First-principles data

Crystal & Symmetry & System & Method & Remark & Substitution energy [eV] \\
\hline
Ta$_2$TiSi$_2$C$_5$ & P3m1 & C-site N (N$_{C}$) (next to 4 Si), 1 in 15 & rev-vdW-DF2 & doubtful: it includes the strain energy of another functional's geometry & -1.27 \\
MnZn2WO6 & R3 & Cd substituting for Mn, 1 in 4 & r2SCAN+rVV10 & not the ground state; doubtful: it includes the strain energy of another functional's geometry & 1.59 \\
Sc2ZnO4 & R3m & S substituting for O (site 2 of 4), 1 in 16 & SevenNet-l3i5 (machine-learned potential) & - & 3.55 \\
K$_2$Na$_2$SSe & P4mm & S-site Te (Te$_{S}$), 1 in 4 & LDA & doubtful: it includes the strain energy of another functional's geometry & 0.91 \\
PtCu3 & Pm-3m & Nb substituting for Pt, 1 in 8 & PET-OMat-S (machine-learned potential) & - & 1.54 \\
rock-salt CrN & - & Cr-site Pt (Pt$_{Cr}$), 1 in 16 & HSE06 & not the ground state & 4.23 \\
SrMg$_6$Zn$_4$ & P$\bar{6}$m2 & Mg-site Ca (Ca$_{Mg}$) (12-fold site), 1 in 18 & r2SCAN+SOC & doubtful: it includes the strain energy of another functional's geometry & 0.12 \\
TiNb$_3$ & Fm$\bar{3}$m & Ti-site Zr (Zr$_{Ti}$), 1 in 8 & PET-OMat-S (machine-learned potential) & - & 0.24 \\
Zr$_6$C$_2$N & P$\bar{3}$1m & Zr-site Ti (Ti$_{Zr}$), 1 in 18 & r²SCAN & doubtful: the cells may differ in a second way, such as a distortion that only some of them made, so their differences needn't come from the stated change & 0.15 \\
ordered CsCl$_{0.75}$Br$_{0.25}$ & Pm$\bar{3}$m & Br-site S (S$_{Br}$), 1 in 4 & r²SCAN & - & 3.32 \\
Mg$_5$Si$_3$ & I4/mcm & Mg-site Pb (Pb$_{Mg}$) (5-fold site), 1 in 40 & HSE06 & - & 0.86 \\
ScIr6Si4 & P-6m2 & Bi substituting for Si (6-fold site), 1 in 12 & SevenNet-l3i5 (machine-learned potential) & - & 3.31 \\
hexagonal YInO$_3$ & P6$_3$cm & In-site Si (Si$_{In}$), 1 in 6 & r2SCAN+rVV10 & - & -1.48 \\
Ti$_4$VAl$_2$C$_3$ & R$\bar{3}$m & C-site B (B$_{C}$) (next to 3 Ti and 3 V), 1 in 12 & HSE06 & - & 0.95 \\
NbPd$_6$Cu & P4/mmm & Cu-site Co (Co$_{Cu}$), 1 in 4 & r²SCAN & - & 0.32 \\
ilmenite-type CaSnO$_3$ & - & Ca-site Ir (Ir$_{Ca}$), 1 in 8 & HSE06 & doubtful: it includes the strain energy of another functional's geometry & 9.02 \\
θ-TaN & P$\bar{6}$m2 & Ta-site Ba (Ba$_{Ta}$), 1 in 18 & AM05 & doubtful: it includes the strain energy of another functional's geometry & 7.86 \\
B$_7$P$_2$As$_3$Sb$_2$ & R3m & B-site Ni (Ni$_{B}$) (next to 1 As and 3 P), 1 in 28 & r2SCAN+rVV10 & - & 1.00 \\
CsCl-type IrAl & - & Ir-site Ga (Ga$_{Ir}$), 1 in 16 & AM05 & doubtful: it includes the strain energy of another functional's geometry & 2.50 \\
Mg$_2$SnSiAs$_4$ & I$\bar{4}$ & Mg-site Ca (Ca$_{Mg}$) (site 2 of 2), 1 in 10 & LDA & doubtful: it includes the strain energy of another functional's geometry & -0.51 \\
LaAu$_4$ZnAl$_2$ & R$\bar{3}$m & Zn-site Sn (Sn$_{Zn}$), 1 in 4 & PBEsol & doubtful & 0.95 \\
In$_4$Ga$_2$PAs$_5$ & Pmm2 & As-site Ge (Ge$_{As}$) (site 3 of 5), 1 in 10 & SG4 & doubtful: it includes the strain energy of another functional's geometry & 1.03 \\
CaLaBi$_6$ & P4/mmm & Bi-site Si (Si$_{Bi}$) (next to 8 Bi and 4 Ca), 1 in 24 & r²SCAN & doubtful & 1.23 \\
Ti$_3$NbGe$_5$Si$_3$ & P2 & Ge-site Cu (Cu$_{Ge}$) (next to 4 Ge, 1 Nb, 5 Si and 4 Ti), 1 in 15 & HSE06 & - & 0.93 \\